Calculated properties

An O atom (bonded to 1 Ga and 2 Zn; 3.39 Å from the defect) at an O vacancy (charge 0; the missing O was bonded to 2 In and 1 Ga; nearest metals Ga at 1.8 Å, In at 1.8 Å, In at 2.7 Å, Ga at 2.9 Å and Zn at 3.3 Å) in low-density non-crystalline InGaZnO4 (mass density 5.53 g/cm³) was studied in HSE06 on r2SCAN geometries (remark: such values missed their lab check; a learned potential made the glass), where its quadrupole coupling C_Q of ¹⁷O equals 4.93 MHz.